With optPBE-vdW, we obtain for C4Cl6Ge2O4Ru (space group P21/c, No. 14) (3 GPa) (remark: doubtful) a hole mass (harmonic mean over directions) of 3.288 m_e.

Calculations on CdHg3S2Se2 (space group Cmm2, No. 35) (in the Hg3PbS2Se2 lattice) with hybrid DFT (HSE06) (remark: doubtful: it relaxed to a cell whose proportions differ from the given one's by over 8%) yield a calculated band gap of 0.4 eV.

In the lab, unstrained Co0.25Ni0.75 (alloy, Fm-3m) shows a saturation moment per atom of 0.89 μB. With HISS, we obtain for CoNi3 (space group P63/mmc, No. 194) (biaxially strained by +2.4% in the (0001) plane) (remark: doubtful: the run may have ended in a false, metastable or unconverged electronic or spin state) a net magnetic moment of 1.1 μB/atom.

Calculations on HfTa3CN2 (space group Imm2) with DFT (LDA) (remark: doubtful: it includes the strain energy of another functional's geometry) yield a formation energy of -1.2 eV/atom.